Simulation summary

HfZr2TiO8 in P-42m, no. 111
functional: DFT-PBEsol
a: 5.036 Å
unit-cell edge length c: 5.051 Å
volumetric mass density: 6.957 g/cm3
mean nearest-neighbour (NN) spacing: 1.992 Å

NbMoTe4, ultrathin sheet
functional: DFT-PBEsol
electron work function: 5.04 eV